According to r2SCAN+D3(BJ), CaPS3 (space group R-3) has a cell parameter a of 6.487 Å and a lattice parameter c of 19.31 Å.